At the DFT-HSE06 level, the point defect N_S (site 4 of 8) in Na3LiS4 (P3m1) (12.5% N) shows a theoretical max. energy gap near E_F of 0.244 eV, a theoretical occupied-unoccupied gap of 0.000 eV, a M_tot per cell of 1 μB and a maximum site-projected spin moment of 0.523 μB.
According to AM05, the point defect Cl_O (site 2 of 2) in BaSr2Ti3O9 (P-3m1) (1 in 18) has a theoretical max. energy gap near E_F of 1.643 eV and a theoretical occupied-unoccupied gap of 0.000 eV.